DFT results

Task: estimate the HSE06 on r2SCAN geometries result for an O atom (bonded to 3 In and 1 Zn; 2.74 Å from the defect) at interstitial H (charge -1; as a hydroxyl; nearest metals Zn at 2.2 Å, Zn at 2.4 Å, Zn at 2.5 Å, In at 2.7 Å and In at 2.7 Å) in amorphous In-Zn-O with In:Zn = 1:2 (remark: such values missed their lab check; a learned potential made the glass; metals trap two of the electrons, and in HSE06 such forms are almost never as stable as charge +1; includes a lasting rearrangement of the glass).
Answer: quadrupole coupling C_Q of ¹⁷O 2.73 MHz

Q: What does r2SCAN meta-GGA give for an O atom (bonded to 4 In; 3.46 Å from the defect) at interstitial H (charge -1; as a hydroxyl; nearest metals In at 2.4 Å, Ga at 2.4 Å, In at 2.6 Å, In at 2.6 Å and In at 3.1 Å) in amorphous In-Ga-O with In:Ga = 2:1 (remark: such values missed their lab check; a learned potential made the glass; metals trap two of the electrons, and in HSE06 such forms are almost never as stable as charge +1; includes a lasting rearrangement of the glass)?
A: The quadrupole coupling C_Q of ¹⁷O is 3.11 MHz and the field-gradient asymmetry η is 0.46.

Q: What does r2SCAN meta-GGA give for an O atom (bonded to 2 Ga and 1 Zn; to 2 Ga and 2 Zn without the defect; 2.62 Å from the defect) at an O vacancy holding one H (charge -1; as H on metal; the missing O was bonded to 1 In, 1 Ga and 2 Zn; nearest metals Zn at 1.9 Å, Zn at 2.0 Å, Ga at 2.2 Å, In at 2.2 Å and Ga at 3.4 Å) in amorphous In-Ga-Zn-O (In:Ga:Zn = 1:4:1) (remark: such values missed their lab check; a learned potential made the glass; metals trap two of the electrons, and in HSE06 such forms are almost never as stable as charge +1; includes a lasting rearrangement of the glass)?
A: The quadrupole coupling C_Q of ¹⁷O is 5.03 MHz and the field-gradient asymmetry η is 0.61.

Q: What does LAK on r2SCAN geometries give for an O atom (bonded to 2 Ga and 1 Zn; 3.29 Å from the defect) at an O vacancy (charge +2; the missing O was bonded to 1 Ga and 3 Zn; nearest metals Zn at 2.3 Å, Zn at 2.8 Å, Zn at 3.3 Å, Zn at 3.3 Å and Zn at 3.6 Å) in amorphous Ga-Zn-O with Ga:Zn = 1:2 (remark: such values missed their lab check; a learned potential made the glass; includes a lasting rearrangement of the glass)?
A: The quadrupole coupling C_Q of ¹⁷O is 4.09 MHz.